| Crystal | Symmetry | System | Method | Remark | Result |
|---|---|---|---|---|---|
| GaAlN2 | P3m1 | -2% biaxial strain in the (0001) plane | PET-OMat-S (machine-learned potential) | without LO-TO splitting | maximum zone-center phonon frequency (no LO-TO splitting) 706 1/cm |
| Cd2NF | P-3m1 | on the lattice of Ca2NF | GGA-PBE | - | density of electronic states g(E) within roughly 0.2 eV on either side of the Fermi level 0.186 states/eV per atom; avg. Fermi velocity vF 1.977 10⁵ m/s |
| Sc4GaN5 | R-3m | - | GGA-PBE | - | CBM effective mass 0.31 m_0 |
| InGaAl2As2Sb2 | Pm | - | r²SCAN | - | minimum first-shell distance around Al 2.493 Å; longest Al bond length in the first coordination shell 2.647 Å |
| cubic CsPbBr3 | Pm-3m | -0.75% biaxial strain in the (001) plane | GW (G₀W₀@PBE) | - | calculated smallest valence-to-conduction band gap at the same k-point 2.050 eV |
| Zr6CN3 | R3 | - | PET-MAD-S 1.6 (machine-learned potential) | - | heat of formation -1.47 eV/atom |
| AlBNAs | R3m | - | RPBE+D3 | - | reciprocal of the direction-averaged inverse hole effective mass 0.308 m_0 |
| RuRh | C2/m | -1.6% biaxial strain in the (100) plane | PET-MAD-S 1.6 (machine-learned potential) | - | mean atomic volume 13.2 Å³/atom |
| MgZn | P-6m2 | +0.75% biaxial strain in the (0001) plane | LDA | - | density of electronic states g(E) within roughly 0.2 eV on either side of the Fermi level 0.299 states/eV per atom; avg. Fermi velocity vF 11.16 10⁵ m/s; strain energy Es 0.591 meV atom⁻¹; average in-plane stress (tensile positive) 0.788 GPa |
| diamond-cubic Ge | Fd-3m | - | GGA-PBE | - | E − E_lonsdaleite -16.60 meV atom⁻¹ |
| SnCd2F6 | Cmmm | - | GGA-PBEsol | doubtful: it includes the strain energy of another functional's geometry | relative energy vs. I4/mmm ordering -1.921 meV atom⁻¹ |
| Sb4SeTe5 | Cm | - | rev-vdW-DF2 | - | heat of formation -0.10 eV/atom |
| InGa4BN6 | Cm | - | GGA-PBEsol | - | average distance from the B site to its 4 nearest neighbors 1.715 Å |
| AuGaBr4 | C2/m | on the lattice of AuInBr4 | LDA | doubtful: the gap is so narrow that the bands may be inverted | CBM effective mass 0.35 m_0 |
| Cd2SeTe | R3m | - | Stillinger-Weber (force field) | - | mean atomic volume 30.7 Å³/atom |
| TlGeBrI2 | Cm | - | MACE-MPA-0 (machine-learned potential) | - | heat of formation -0.67 eV/atom |